| Compound | Space group | System | Functional | Remark | ²⁹Si isotropic hyperfine coupling constant [MHz] | Anisotropic ²⁹Si hyperfine constant b (A∥ = a + 2b) [MHz] |
|---|---|---|---|---|---|---|
| diamond cubic Si | Fd-3m | C on Si's site next to interstitial F, charge 0, spin 1/2, about Cs symmetry, nucleus: Si with 4 Si at 2.35 to 2.41 Å, 4.17 Å from the atom with the most spin, mean of 2 alike | r2SCAN on HSE06 geometries | this charge is never the stable one; probably depends on the cell's size; the isotropic part lacks core polarization | -26.7 | -0.38 |